Calculated properties

Within DFT (LDA), MoSiC2 in P63mc (+1% biaxial strain in the (0001) plane) is found to have an electronic DOS in a window of about ±0.2 eV centered on the Fermi energy of 0.344 states/eV per atom. CaFeV3O10 in P-1 was studied in DFT-r2SCAN, where its maximum spin magnetic moment on a single atom equals 3.980 μ_B. SnSi5 in P3m1 (-2.4% biaxial strain in the (0001) plane) was studied in DFT (LDA), where its lowest q = 0 optical phonon frequency ν_opt (minus sign if imaginary) equals 67.52 cm-1. As measured, HoKCs2Cl6 (Fm-3m) has a = 11.116 Å (elpasolite (cubic K2NaAlF6 type), powder X-ray diffraction). Within DFT-PBEsol, HoKCs2Cl6 in Fm-3m, cubic is found to have an a-axis lattice constant of 11.06 Å, a crystallographic density Dx of 3.346 g cm⁻³ and a ⟨dNN⟩ of 2.892 Å. Al7P3As2Sb2 in R3m, rhombohedral (-4.5% biaxial strain in (0001), no Poisson relaxation) was studied in DFT-r2SCAN, where its strain energy equals 59.43 meV atom⁻¹ and its average of the two in-plane principal stresses (tension taken as positive) equals -9.854 GPa. Within DFT-PBEsol, ordered In0.5Ga0.5N in P3m1, trigonal is found to have a bulk modulus B of 154 GPa. Within HSEsol, TiSi2O6 in C222, orthorhombic (at a pressure of 2 GPa) is found to have a calculated Eg (direct) of 6.162 eV. ordered CdS0.5Se0.375Te0.125 in P3m1, trigonal was studied in MACE-MPA-0 (machine-learned potential) (remark: without LO-TO splitting), where its highest optical phonon frequency at Γ equals 264 cm-1. C15 Mo2Zr in Fd-3m, cubic ((001) plane strained biaxially by +0.8%) was studied in r2SCAN+rVV10, where its electronic DOS in a window of about ±0.2 eV centered on the Fermi energy equals 0.517 states/eV per atom. Within HSE06@PBE, ordered Ga0.5Al0.5N in P3m1, trigonal is found to have a calculated band gap of 3.94 eV. Within WC, MnSr2S4 in I4/mmm, tetragonal ((001) plane strained biaxially by +1.2%) is found to have an electronic DOS in a window of about ±0.2 eV centered on the Fermi energy of 0.481 states/eV per atom, a spin polarisation in the vicinity of the Fermi level of 31.70 % and a maximum spin magnetic moment on a single atom of 2.968 μ_B. Within PET-MAD-S 1.6 (machine-learned potential), GeSiCSn in Cm (+1.5% biaxial strain in the (001) plane) is found to have a volume of 18.6 Å³/atom. Sn2CuCd3O8 in Pm, monoclinic was studied in SevenNet-l3i5 (machine-learned potential), where its lowest q = 0 optical phonon frequency ν_opt (minus sign if imaginary) equals 49.54 cm-1. Within DFT-PBEsol, ordered Si0.5Sn0.5 in Cm, monoclinic ((100) plane strained biaxially by -1%) is found to have an electronic DOS in a window of about ±0.2 eV centered on the Fermi energy of 0.086 states/eV per atom, a strain energy of 2.290 meV atom⁻¹ and an average of the two in-plane principal stresses (tension taken as positive) of -1.318 GPa. HgNi2Si in P4/mmm, tetragonal (at a pressure of 8 GPa) was studied in DFT-PBE, where its volume equals 12.9 Å³/atom. Within revPBE, AuInTeSe in R3m (on the lattice of AuBiTeSe) is found to have an electronic DOS in a window of about ±0.2 eV centered on the Fermi energy of 0.702 states/eV per atom and an average Fermi velocity of 5.222 10⁵ m/s.